{"compound": "Nb", "space_group": "Im-3m", "system": "under (110)[1-11] shear, all other stress components relaxed", "method": "r2SCAN meta-GGA", "remark": "the structure may change to another form before the highest stress", "bond length d of the most stretched Nb–Nb pair at a shear strain of 2.4% [angstrom]": 2.892, "bond length d of the most stretched Nb–Nb pair at a shear strain of 3.5% [angstrom]": 2.907, "bond length d of the most stretched Nb–Nb pair at a shear strain of 5.2% [angstrom]": 2.932, "bond length d of the most stretched Nb–Nb pair at a shear strain of 7% [angstrom]": 2.959, "bond length d of the most stretched Nb–Nb pair at a shear strain of 10.5% [angstrom]": 3.004, "bond length d of the most stretched Nb–Nb pair at a shear strain of 14% [angstrom]": 3.047}